Calculated properties

Formula; Space group; Case; Method; Result
tetragonal copper cobalt manganese oxide CuCoMnO4; P4_122, tetragonal; -; r2SCAN+U; atomic volume 10 Å³/atom
cubic YVFe4 intermetallic; F-43m, cubic; -; r²SCAN; electronic density of states at the Fermi level N(EF) 0.71 per eV per atom
FeNi2Pt; P4/mmm; -; r²SCAN; "unscreened free-electron (Drude) plasma energy 5.86 eV; Q_LSP (−ε′/ε″) at 633 nm 0.28; solar energy absorption of an opaque layer 32 %; luminous transmittance T_lum for a 10 nm thin film 13 %; hyperbolic window width 0.00 eV; mean imaginary dielectric constant ε₂ due to interband transitions at wavelengths of 800 to 2500 nm 40"
monoclinic CrNi3Cu intermetallic; C2/c, monoclinic; -; r²SCAN; "NN Ni–Cu separation 2.47 Å; NN Cr–Ni separation 2.48 Å; dNN(Ni–Ni) 2.49 Å"
cubic calcium lanthanum manganese oxide CaLa7Mn8O24; Pm-3m, cubic; -; r2SCAN+U; "NN Mn–O separation 1.94 Å; NN La–O separation 2.71 Å; NN Ca–O separation 2.79 Å"
orthorhombic HfZr2Pt intermetallic; Imm2, orthorhombic; -; r²SCAN; ΔEf -0.5 eV atom⁻¹
orthorhombic Zr3Cr2Ga6 intermetallic; Pmmn, orthorhombic; -; r²SCAN; "NN Cr–Ga separation 2.58 Å; dNN(Ga–Ga) 2.59 Å; NN Zr–Ga separation 2.74 Å"
monoclinic Ba2GeO2S2; P2_1/m, monoclinic; -; r2SCAN + spin-orbit coupling; Eg (r2SCAN+SOC) 3.30 eV
PbZrO3; Cm; -; r²SCAN; "principal component of the electric field gradient at the zirconium site 3.76 ×10²¹ V/m²; ηQ(Zr) 0.41; absolute value of the nuclear quadrupole coupling constant of zirconium 16.0 MHz; highest-frequency Zr NQR line 4.66 MHz"
cubic ordered RbHg0.5Zn0.5F3; Fm-3m, cubic; -; r²SCAN; "energy above hull (E_hull) 0.0 meV/atom; E_coh per atom 3.37 eV atom⁻¹; density 5.70 g/cm3; SOC-corrected formation energy -2.496 eV atom⁻¹"
tetragonal calcium platinum gallium arsenide Ca2Pt4Ga3As; P-4m2, tetragonal; -; r²SCAN; "avg. Bader vol. (Ca) 13.6 Å³; avg. Bader vol. (Pt) 24.6 Å³; avg. Bader vol. (Ga) 14.3 Å³; avg. Bader vol. (As) 18.3 Å³"
monoclinic SrLa8Ir5 intermetallic; C2/m, monoclinic; -; r²SCAN; "elastic stiffness C44 14.4 GPa; elastic stiffness C55 12.2 GPa; elastic stiffness C66 18.6 GPa; elastic stiffness C15 1.2 GPa; elastic stiffness C25 5.2 GPa; elastic stiffness C35 1.4 GPa"
Ta6NbRu; I4/mmm; 99Ru Mössbauer spectrum; r²SCAN; "Ru isomer shift δ (vs. Ru metal) 0.02 mm/s; Ru quadrupole coupling constant 0.21 mm/s; principal component of the electric field gradient at the ruthenium site 2.68 ×10²¹ V/m²; ηQ(Ru) 0.00"
Ti2CS; P63/mmc; -; r²SCAN; "real permittivity ε′ at 633 nm 0.30; imaginary part of the dielectric function at 633 nm 14"
Tl2Ni3S4; Fmmm; -; HSE06; theoretical bandgap energy 1.4 eV
Y6Mg9Co2; Pnnm; -; r²SCAN; "dNN(Co–Co) 2.21 Å; NN Mg–Co separation 2.69 Å; NN Y–Co separation 2.82 Å; dNN(Mg–Mg) 2.93 Å; NN Y–Mg separation 3.25 Å"
tetragonal La2IrAu3Al4 intermetallic; P-4m2, tetragonal; 193Ir Mössbauer resonance; r²SCAN; Ir isomer shift δ (vs. Ir metal) 0.54 mm/s
Fr4HgAs2; R-3m; -; r2SCAN+rVV10; "electron DOS effective mass 0.23 m₀; effective conduction band density of states (300 K) 2.8e+18 per cm³; energy of the next conduction band above the lowest one 1.33 eV; effective hole mass 1.1 m₀; hole DOS effective mass 2.1 m₀; NV (300 K) 7.7e+19 per cm³"
orthorhombic thallium iron sulfide TlFe2S2; Cmcm, orthorhombic; -; r2SCAN shifted to the HSE06 gap; "refractive index na at 589 nm 4.17; refractive index along the b axis at 589 nm 3.86; nc(589 nm) 3.19"
Sc6SbP2Se3; C2/m; -; r²SCAN; "elastic stiffness C11 169 GPa; elastic stiffness C12 36.9 GPa; elastic stiffness C13 41.3 GPa; elastic stiffness C22 159 GPa; elastic stiffness C23 63.1 GPa; elastic stiffness C33 152 GPa"
orthorhombic cobalt aluminum boride Co2AlB2; Cmmm, orthorhombic; -; r²SCAN; Curie–Weiss temperature 91 K
monoclinic Mg6IrZn5 intermetallic; P2/m, monoclinic; -; r²SCAN; "Ir 5d orbital occupancy per atom 8.7; occupied Ir 5d band centre relative to EF -2.37 eV; Zn 3d orbital occupancy per atom 10; occupied Zn 3d band centre relative to EF -7.64 eV"
orthorhombic CaSeO4; Cmce, orthorhombic; -; r²SCAN; "principal component of the electric field gradient at the calcium site 1.47 ×10²¹ V/m²; ηQ(Ca) 0.37; absolute value of the nuclear quadrupole coupling constant of calcium 1.45 MHz; highest-frequency Ca NQR line 0.306 MHz; principal component of the electric field gradient at the selenium site -0.87 ×10²¹ V/m²; ηQ(Se) 0.08"
monoclinic copper sulfide Cu2S; P2_1, monoclinic; -; r²SCAN; "principal component of the electric field gradient at the sulfur site -1.23 ×10²¹ V/m²; ηQ(S) 0.25; absolute value of the nuclear quadrupole coupling constant of sulfur 2.06 MHz; highest-frequency S NQR line 1.04 MHz"